First-principles data

Crystal & Case & Method & Remark & Result \\
\hline
gas-phase reaction Al(OEt)3 → Al(OH)(OEt)2 + C2H4 & - & CCSD(T)//PBE0-D3(BJ) & not checked against measurements & reaction enthalpy at 298 K 45.1 kJ/mol \\
gas-phase ion-pair formation e⁻ + Ir(MeCp)(cod) → Ir(MeCp)⁻ + cod⁺ + e⁻ & cod: 1,5-cyclooctadiene & r2SCAN-D4//ωB97X-D3(BJ) & not checked against measurements & thermochemical threshold energy at 0 K 12.36 eV \\
4H-SiC & Ru$_{C}$ defect, substitutional site 2a, coordination number 4 with Si ligands, mean bond length at the site 1.89 Å & hybrid DFT (HSE06) & - & zero phonon line (electron capture at charge +1) 2.19 eV; relaxation energy (electron capture at charge +1) 0.54 eV; mean phonon energy (electron capture at charge +1) 66 meV; classical barrier to nonradiative capture (electron capture at charge +1) 1.28 eV; emission peak if radiative (electron capture at charge +1) 1.65 eV; emission width at 300 K (electron capture at charge +1) 0.48 eV \\
antipolar orthorhombic (Pbca) HfO2 with Al on 6.25% of the cation sites and compensating vacancies on 1.56% of the O sites, with the dopants filling adjacent cation planes in turn, normal to the polar phase's b axis & unstrained Hf$_{30}$Al$_2$O$_{63}$ supercell & DFT (r2SCAN) & not checked against measurements & energy relative to the polar Pca21 phase 2.2 meV per formula unit \\
S on Se's site in free-standing monolayer 1T-SnSe2 & - & r2SCAN+rVV10 & - & most stable charge with Fermi level in mid gap 0.00 e \\
amorphous Al$_2$O$_3$ surface with an OH density of 7.2 nm⁻² & reaction C4H11O3Si* + H* → Si(nBu)(OH)3 at a full inhibitor layer of butyltrihydroxysilane (bound by Si(nBu)(OH)3 + OH* → SiC4H11O3* + H2O; 3.6 per nm²), cell footprint 1.11 nm² & transition-state theory on HSE06-D3(BJ)//r2SCAN+rVV10 & r2SCAN+rVV10 missed its lab check on layers' densities and losses; one patch of a glass that a learned potential made; the slab has a lower form; with estimated vibrations & Arrhenius activation energy of the forward reaction (250 °C) 0.82 eV; log10 of the rate constant of the forward reaction in s⁻¹ (250 °C) 5.0; log10 of the reverse rate constant in s⁻¹ (250 °C) 11.3; Arrhenius activation energy of desorption of the gaseous product (250 °C) 1.97 eV; log10 of the rate constant of desorption of the gaseous product in s⁻¹ (250 °C) 0.8 \\
gas-phase protolysis IrCp(CO)2 + HCOOH → Ir(HCOO)(CO)2 + CpH & - & PBE0-D3(BJ)//ωB97X-D3(BJ) & the same calculation in ωB97M-V missed its lab check on activation energies; part of the path wasn't followed, so the barrier may be higher & activation enthalpy at 298 K (from separated reactants, singlet path) 81.8 kJ/mol \\
O3≡Si• dangling bond near the SiO$_2$/Si$_{0.75}$Ge$_{0.25}$(001) interface, with the Si$_{0.75}$Ge$_{0.25}$ pseudomorphically strained to Si & 3.6 Å into the amorphous SiO2 from interface 2, total charge 0, reaction: Si-H → bare Si + H on a nearby anion & hybrid DFT (HSE06) & one path at one site in one model; this method missed its lab check & forward barrier 3.75 eV; reverse barrier 1.29 eV; reaction energy (final less initial state) 2.46 eV \\
reaction in which HF, acting with HCl, splits the Si–O bond of Si(OSiH$_3$)$_2$(CH$_3$)–OSiH$_3$ (a cluster model of a low-dielectric-constant organosilicate) in water & explicit solvation by 3 extra waters, 1 molar etchant in preassociated form, associative channel & r2SCAN-D4/SMD//B3LYP-D4 & this method missed its lab check & Gibbs energy barrier at 25 °C (largest rise from the reactants or any minimum reached first) 76.2 kJ/mol; log10 of the Eyring rate per bond in s⁻¹ (25 °C, 1 mol/L of preassociated etchant) -0.6 \\
bare Mo(110) slab & MoCl5 adsorbed on a full inhibitor layer of aniline (bound by aniline → C6H6N* + ½ H2; 2.6 per nm²), less one molecule per cell,, cell footprint 1.54 nm² & transition-state theory on r2SCAN+rVV10 & not checked against measurements; with estimated vibrations & Arrhenius activation energy of molecular desorption (400 °C) 6.32 eV; log10 of the prefactor of molecular desorption in s⁻¹ (400 °C) 18.1; log10 of the rate constant of molecular desorption in s⁻¹ (250 °C) -42.8; log10 of the rate constant of molecular desorption in s⁻¹ (400 °C) -29.2; log10 of the rate constant of molecular desorption in s⁻¹ (550 °C) -20.6 \\
bare TiN(100) & reaction benzaldehyde → C7H5O* + H* (by C-H scission, on the surface's metal atoms), 1.16 nm² cell & r2SCAN+rVV10 & this method missed its lab check on barriers & activation barrier (from the adsorbed state) 1.93 eV; transition-state energy (relative to the separated reactants) -0.41 eV \\
isolated system of one neutral cobalt atom and one neutral krypton atom & zero of energy at infinitely separated atoms, lowest electronic state obtained & scalar-relativistic MP2 & not checked against measurements; far from CCSD(T), as second order isn't enough & interaction energy (1.4 Å apart) 16.54 eV; interaction energy (1.6 Å apart) 6.135 eV \\
elementary step HCOOH* → HCO* + OH* over Rh(111) in the presence of 3.0 preadsorbed CH$_2$CHCH$_2$ species per nm² & 1.01 nm² of surface per periodic cell & optB88-vdW//rev-vdW-DF2 & the same calculation in rev-vdW-DF2 missed its lab check on clean surfaces' barriers & activation barrier from the adsorbed reactant 0.23 eV; reverse activation barrier from the separately adsorbed products 0.42 eV; energy of the transition state less that on the clean surface, both relative to the gas -0.08 eV \\
oxygen vacancy with incorporated sulfur near the interface between amorphous HfO$_2$ and the amorphous InGaZn$_4$O$_7$ beneath it & z = 0.2 Å into amorphous HfO$_2$, with z = 0 at interface 1 & TASK & one site in one model; includes a wider rearrangement of the stack; the same calculation in HSE06 missed its lab check & transition level above valence band of amorphous InGaZn4O7 (+4/0) 1.39 eV \\
otherwise H-covered Si(001)-2×1 & reaction BCl3(g) → BCl2* + Cl* (dissociative adsorption; BCl2 goes to the Ge atom and Cl to the Si atom) at the two atoms of one dimer (bare Si and bare Ge), 2.36 nm² cell & ωB97M-V//r2SCAN+rVV10 & not checked against measurements & adsorption energy before reaction (negative if bound) -0.50 eV; reaction energy (from the separated reactants to the product) -2.26 eV \\
splitting of the silicon model compound SiH(SiH$_3$)$_2$-SiH$_3$ at the Si-Si bond by the F⁻ anion in water & 3 additional explicit water molecules, 1 M etchant, direct pathway without adduct formation & r2SCAN-D4/SMD//B3LYP-D4 & this method missed its lab check & Gibbs energy barrier at 25 °C (largest rise from the reactants or any minimum reached first) 127.2 kJ/mol; log10 of the Eyring rate per bond in s⁻¹ (25 °C, 1 mol/L of etchant) -9.5 \\